Formula; Case; Theory; Remark; Stable charge with the Fermi level at the VBM of ZnO [e]; Stable charge with the Fermi level at the CBM of ZnO [e]
V_O+N near the a-Al2O3/ZnO(11-20) interface; a-Al2O3 side of interface 1, d = 0.5 Å; HISS; "one site in one model; shallow levels aren't counted; the defect moves or rebonds away from this site; includes a wider rearrangement of the stack; a more oxidized form may be more stable; a charge that is stable in HSE06 wasn't tried in r2SCAN"; 5; -1